Calculated properties

According to DFT (r2SCAN), tetragonal NiRh2 [P4/nmm, No. 129] has an average QTAIM atomic volume of Ni of 10.8 Å³ and an average QTAIM atomic volume of Rh of 13.8 Å³.
According to DFT (r2SCAN), Zn2Ga4Al3 [P3m1] has an unscreened plasma frequency of 10.04 eV, an rms band velocity at the Fermi level of 13.4 ×10⁵ m/s, a product of resistivity and mean free path of 6.94 ×10⁻¹⁶ Ω m², a ħω_p,min of 9.97 eV, a maximum plasma frequency of 10.17 eV and a ρλ along the most favorable axis of 6.86 ×10⁻¹⁶ Ω m².
According to DFT (r2SCAN), RbIrPoO6 [P312] has an electron mass m* in the basal (ab) plane of 1.3 m_0.
At the DFT (r2SCAN) level, ScZr2Zn [P4mm] shows an average QTAIM charge of Sc of 1.24 e, an average QTAIM charge of Zr of 0.14 e and an average QTAIM charge of Zn of -1.39 e.
According to r²SCAN+rVV10, the 121Sb Mössbauer spectrum of Sr2Au2BiSb [P-6m2] has a Sb IS vs. InSb of 1.18 mm/s, a signed quadrupole coupling constant (QCC) of Sb of 11.29 mm/s, a Sb-site V_zz of -25.8 ×10²¹ V/m² and a Sb quadrupolar asymmetry parameter η_Q of 0.00.
At the DFT (r2SCAN) level, rhombohedral CaGe(BO3)2 [R-3, No. 148] shows a hull distance of 6 meV atom⁻¹, a cohesive energy of the solid of 6.14 eV per atom and a density of 3.82 g/cm³.
According to DFT (r2SCAN), LaNiGa11 [C2/m] has a number of 5d electrons per lanthanum atom in filled states of 2.1, an E_F-referenced center of mass of the occupied La 5d partial DOS of -2.72 eV, a number of 4f electrons per lanthanum atom in filled states of 0.2, an E_F-referenced center of mass of the occupied La 4f partial DOS of -1.19 eV, a number of 3d electrons per nickel atom in filled states of 8.9 and an E_F-referenced center of mass of the occupied Ni 3d partial DOS of -2.18 eV.
According to r²SCAN+rVV10, monoclinic C14H12CdN4O5S2 [C2/c, No. 15] has a computed minimum direct energy gap of 2.53 eV.
According to r²SCAN+rVV10, monoclinic TlGe3Br7 [C2/m, No. 12] has a volume per atom of 28.5 A^3/atom.
At the DFT (r2SCAN) level, hexagonal TiAg2 [P6/mmm, No. 191] shows an interband imaginary permittivity ε″ at 0.5 eV of 21, an interband imaginary permittivity ε″ at 0.75 eV of 17, an interband imaginary permittivity ε″ at 1 eV of 28, an interband imaginary permittivity ε″ at 1.25 eV of 47, an interband imaginary permittivity ε″ at 1.5 eV of 44 and an interband imaginary permittivity ε″ at 2 eV of 18.
At the r²SCAN+rVV10 level, orthorhombic C16H16CaO5S [Cmc2_1, No. 36] shows an electron effective mass for density of states calculations of 11 m_0, a N_C (300 K) of 8.9e+20 cm⁻³, a gap to the next-higher conduction band of 0.00 eV, a hole mass of 6.3 m_0, a m_h* (DOS) of 5.4 m_0 and an effective DOS N_v (T = 300 K) of 3.1e+20 cm⁻³.
According to r²SCAN+U, monoclinic Ba2PuO5 [C2/c, No. 15] has an E_f of -3.04 eV per atom.
According to DFT (r2SCAN), tetragonal Pt9CuGa2 [P4/mmm, No. 123] has a N(E_F) with SOC of 0.96 per eV per atom.
At the DFT (r2SCAN) level, monoclinic Ca4IrCu [C2/c, No. 15] shows an unscreened intraband plasma energy of 2.68 eV, a lowest of the three principal unscreened plasma energies of 2.42 eV, a lowest-energy plasmon of 10.18 eV, a plasmonic figure of merit −ε′/ε″ at 633 nm of 0.57, a solar absorptivity of the opaque material of 40 % and a visible transmittance T_vis at a film thickness of 10 nm of 43 %.
At the DFT (r2SCAN) level, Ba3Pt8Zn [R3m] shows a ratio of absorption cross-section to particle volume for a small sphere suspended in water at wavelengths of 400 to 700 nm of 15 μm²/μm³ and a ratio of absorption cross-section to particle volume for a small sphere suspended in water at wavelengths of 700 to 1350 nm of 5.1 μm²/μm³.
At the r²SCAN+rVV10 level, orthorhombic HoSI [Pmmn, No. 59] shows an E_f of -2.08 eV per atom.